NaCrSe2 (R-3m) by RPBE -> calculated width of the largest electronic gap close to EF 0.676 eV, calculated energy gap between occupied and unoccupied states 0.676 eV